DFT (r2SCAN) predicts that VMn2As4 in C2/m, monoclinic has a principal EFG component Vzz at the V site of 2.73 ×10²¹ V/m², an EFG asymmetry (V) of 0.55, an unsigned quadrupole coupling constant (QCC) of V of 3.43 MHz, a highest V NQR frequency of 0.711 MHz, a principal EFG component Vzz at the Mn site of -2.80 ×10²¹ V/m² and an EFG asymmetry (Mn) of 0.27.

r2SCAN+U gives MgTiMo(PO4)3 in R3c, rhombohedral a principal EFG component Vzz at the P site of 2.27 ×10²¹ V/m² and an EFG asymmetry (P) of 0.85.

r2SCAN+rVV10 predicts that SrLaAgSe2S in Cmcm, orthorhombic has a principal EFG component Vzz at the S site of -5.29 ×10²¹ V/m², an EFG asymmetry (S) of 0.96, an unsigned quadrupole coupling constant (QCC) of S of 8.88 MHz and a highest S NQR frequency of 5.07 MHz.

DFT (r2SCAN) predicts that La2Ti4O11 in C2/c, monoclinic has a principal EFG component Vzz at the La site of -9.28 ×10²¹ V/m², an EFG asymmetry (La) of 0.96, an unsigned quadrupole coupling constant (QCC) of La of 46.2 MHz and a highest La NQR frequency of 8.93 MHz.

r2SCAN+U predicts that CoTi(SO4)3 in Cc, monoclinic has a principal EFG component Vzz at the Co site of 8.16 ×10²¹ V/m², an EFG asymmetry (Co) of 0.47, an unsigned quadrupole coupling constant (QCC) of Co of 82.8 MHz, a highest Co NQR frequency of 17.3 MHz, a principal EFG component Vzz at the Ti site of -0.75 ×10²¹ V/m² and an EFG asymmetry (Ti) of 0.28.

DFT (r2SCAN) gives Ca4PdAu in P4/mmm a principal EFG component Vzz at the Ca site of -0.16 ×10²¹ V/m², an EFG asymmetry (Ca) of 0.99, an unsigned quadrupole coupling constant (QCC) of Ca of 0.159 MHz, a highest Ca NQR frequency of 0.031 MHz, a principal EFG component Vzz at the Pd site of 0.36 ×10²¹ V/m² and an EFG asymmetry (Pd) of 0.00.

DFT (r2SCAN) predicts that NaSrFeH6 in F-43m, cubic has a principal EFG component Vzz at the Na site of 0.127 ×10²¹ V/m², an EFG asymmetry (Na) of 0.00, an unsigned quadrupole coupling constant (QCC) of Na of 0.320 MHz, a highest Na NQR frequency of 0.160 MHz, a principal EFG component Vzz at the Sr site of 1.01 ×10²¹ V/m² and an EFG asymmetry (Sr) of 0.00.

DFT (r2SCAN) predicts that TiCu2P2 in P-3m1 has a principal EFG component Vzz at the Ti site of -0.87 ×10²¹ V/m², an EFG asymmetry (Ti) of 0.00, an unsigned quadrupole coupling constant (QCC) of Ti of 5.21 MHz, a highest Ti NQR frequency of 1.12 MHz, a principal EFG component Vzz at the Cu site of 0.40 ×10²¹ V/m² and an EFG asymmetry (Cu) of 0.00.

r2SCAN+U predicts that Rb2Cu3PuF12 in P-1, triclinic has a principal EFG component Vzz at the Rb site of -0.37 ×10²¹ V/m², an EFG asymmetry (Rb) of 0.52, an unsigned quadrupole coupling constant (QCC) of Rb of 1.20 MHz and a highest Rb NQR frequency of 0.625 MHz.

DFT (r2SCAN) gives Ba6PtIn2O in Fm-3m, cubic a principal EFG component Vzz at the Ba site of -9.97 ×10²¹ V/m², an EFG asymmetry (Ba) of 0.00, an unsigned quadrupole coupling constant (QCC) of Ba of 56.9 MHz, a highest Ba NQR frequency of 28.5 MHz, a principal EFG component Vzz at the Pt site of 0.00 ×10²¹ V/m² and a principal EFG component Vzz at the In site of 0.00 ×10²¹ V/m².

DFT (r2SCAN) gives CsK2MgF5 in Immm, orthorhombic a principal EFG component Vzz at the Cs site of 13.9 ×10²¹ V/m², an EFG asymmetry (Cs) of 0.40, an unsigned quadrupole coupling constant (QCC) of Cs of 1.15 MHz, a highest Cs NQR frequency of 0.243 MHz, a principal EFG component Vzz at the K site of -1.54 ×10²¹ V/m² and an EFG asymmetry (K) of 0.48.

DFT (r2SCAN) gives ZrNb5C5 in C2/m, monoclinic a principal EFG component Vzz at the Zr site of 1.34 ×10²¹ V/m², an EFG asymmetry (Zr) of 0.29, an unsigned quadrupole coupling constant (QCC) of Zr of 5.70 MHz and a highest Zr NQR frequency of 1.68 MHz.

DFT (r2SCAN) predicts that Ti4IrAl in C2/m has a principal EFG component Vzz at the Al site of -1.30 ×10²¹ V/m², an EFG asymmetry (Al) of 0.98, an unsigned quadrupole coupling constant (QCC) of Al of 4.62 MHz and a highest Al NQR frequency of 1.23 MHz.

r2SCAN+rVV10 gives CaPb2As2 in R-3m, rhombohedral a principal EFG component Vzz at the As site of -3.78 ×10²¹ V/m², an EFG asymmetry (As) of 0.00, an unsigned quadrupole coupling constant (QCC) of As of 28.4 MHz and a highest As NQR frequency of 14.2 MHz.

DFT (r2SCAN) gives CaNiSi in P21/c a principal EFG component Vzz at the Ca site of -1.14 ×10²¹ V/m², an EFG asymmetry (Ca) of 0.36, an unsigned quadrupole coupling constant (QCC) of Ca of 1.13 MHz, a highest Ca NQR frequency of 0.239 MHz, a principal EFG component Vzz at the Ni site of -2.06 ×10²¹ V/m² and an EFG asymmetry (Ni) of 0.77.

DFT (r2SCAN) predicts that LiRh(SO4)2 in C2/m, monoclinic has a principal EFG component Vzz at the S site of -2.76 ×10²¹ V/m², an EFG asymmetry (S) of 0.23, an unsigned quadrupole coupling constant (QCC) of S of 4.64 MHz and a highest S NQR frequency of 2.34 MHz.